DFT results

Within r²SCAN+rVV10, Ga₃₈As₃₃ in P4̄m2 is found to have a net magnetic moment of 0.00 μB per atom.
Within HSE, Sc₂Ag₃LuS₆ in P31m is found to have a calculated least direct gap of 3.01 eV and a calculated band gap with spin-orbit coupling of 2.57 eV.
Li₂C₂ in Immm was studied in the study of doping limits (r²SCAN, against HSE06's band edges), where its p-type doping limit above the valence-band top equals 3.50 eV and its n-type doping limit below the conduction-band bottom equals -0.79 eV.
The (110) surface of K2HgSnS4 in I-42m was studied in r²SCAN+rVV10, where its surface energy equals 0.33 J/m².